Simulation summary

At the r2SCAN ΔSCF on r2SCAN+rVV10 geometries level, a surface Zr atom (bonded to 5 O, and to O of the adsorbate; 1.2 Å below the adsorbate-free surface's top heavy atom) beside intact adsorbed CF3COOH on hydroxylated m-ZrO₂(-111) slab with 4.5 bridge-bonded OH per nm² of surface (adsorbed at an areal density of 0.75/nm²) (remark: its lab check passed, but had no case like this; its calibration, in a metal, may not carry over; at best metastable, as a reacted form is lower; a bond of the surface opens; less sure for a transition metal in a compound) shows a BE(Zr 3d5/2) relative to E_vac of the surface prior to adsorption (single-line experimental calibration) of 186.43 eV.